DFT results

orthorhombic CuTaTe3 (Pnma) by r2SCAN+D4 -> formation energy -0.3 eV per atom
monoclinic YAuO2(SeO4) (C2/m) by r2SCAN+rVV10 -> formation energy -1.5 eV per atom